Computed values

With RPBE, we obtain for zinc tin nitride (ZnSnN2) in P3m1 (remark: doubtful: it includes the strain energy of another functional's geometry) an E_f of 0.29 eV atom⁻¹.

Calculations on AuO2F6 in P-1 (at 2 GPa) with r2SCAN+D3(BJ) (remark: doubtful: the cell may not be fully relaxed) yield an electronic density of states near the Fermi level (within about 0.2 eV) of 0.769 states/eV per atom.

Calculations on hexagonal WSi2 in P6222 with rSCAN (remark: doubtful: the gap is so narrow that the bands may be crossed or inverted) yield a calculated Eg^dir of 0.690 eV.

With PBEsol, we obtain for Sr2ZrHfO6 in P4/mcc (remark: doubtful) a hole effective mass (harmonic mean over directions) of 2.606 m0.

Calculations on Li3AlAs2Mo2O14 in P-1 (-1.2% uniaxial strain along [001]) with PBE0@PBE yield a calculated band gap of 5.46 eV.

Calculations on an isolated sheet of nickel phosphorus trisulfide (NiPS3) (+4.5% in-plane biaxial strain) with optB88-vdW (remark: doubtful) yield an electronic density of states near the Fermi level (within about 0.2 eV) of 0.817 states/eV per atom, a strain energy Es of 39.86 meV atom⁻¹ and a mean in-plane 2D stress (positive = tensile) of 4.324 N/m.

Calculations on PtRuGeSi in Pmn21 with PBE yield a density of 10.91 g/cm^3, a mean NN distance of 2.479 Å, a unit-cell edge length a of 3.268 Å, a unit-cell parameter b of 5.701 Å, a c-axis lattice parameter of 6.484 Å and an average distance from the Ru site to its 10 nearest neighbors of 2.716 Å.

Calculations on CdIn4As4S in R3m (biaxially strained by +1% in the (10-10) plane) with PBEsol yield a strain energy Es of 1.501 meV atom⁻¹ and a mean in-plane stress (negative in compression) of 0.935 GPa.